Task: estimate the r²SCAN result for polar orthorhombic (Pca21) HfO2 with Ce on 6.25% of the cation sites ((001) film, -3% biaxial strain, one Hf30Ce2O64 SQS) (remark: not checked against measurements).
Answer: cell length a 5.110 angstrom, cell length b 4.906 angstrom and cell parameter c 5.194 angstrom

Q: What does r²SCAN give for layered hexagonal (held flat) AlN with Gd on 25% of the cation sites (stress-free, one quasi-random Al36Gd12N48 cell) (remark: not checked against measurements)?
A: The cell length a is 3.480 angstrom and the cell parameter c is 4.531 angstrom.